formula  system  theory  remark  result
α-cristobalite SiO₂(101) with 4.9 Q³ silanols/nm²  C atom (in C6H19N3Sb; bonded to 3 H and N; C-N 1.45 Å; one of 4 alike) of reacted Sb(NMe2)3 (turned into C6H19N3Sb (with H from the slab, on O)), adsorbed at an areal density of 0.61/nm²  r2SCAN+rVV10  other products may be lower  shortest bond length C-H 1.09 Å; longest bond length C-H 1.10 Å; height above the adsorbate-free surface's top heavy atom 4.9 Å
Mo(110) (clean surface)  C atom (in C4H10Ga; bonded to 2 H, C and Ga, and to Mo of the surface) of reacted GaEt3 (split into C4H10Ga (on Mo) and C2H5 (on Mo)), adsorbed at an areal density of 0.89/nm²  r2SCAN+rVV10  other products may be lower  shortest bond length C-H 1.09 Å; longest bond length C-H 1.15 Å; bond length C-C 1.52 Å; bond length C-Ga 2.22 Å; bond length C-Mo (to the surface) 2.34 Å; height above the adsorbate-free surface's top heavy atom 2.6 Å
Ru(0001) (clean surface)  C atom (in C2H5; bonded to 2 H and C, and to 2 Ru of the surface) of reacted EtI (split into C2H5 (on Ru) and I (on Ru)), adsorbed at an areal density of 0.99/nm²  r2SCAN+rVV10  other products may be lower  shortest bond length C-H 1.10 Å; longest bond length C-H 1.16 Å; bond length C-C 1.52 Å; shortest bond length C-Ru (to the surface) 2.17 Å; longest bond length C-Ru (to the surface) 2.36 Å; height above the adsorbate-free surface's top heavy atom 1.9 Å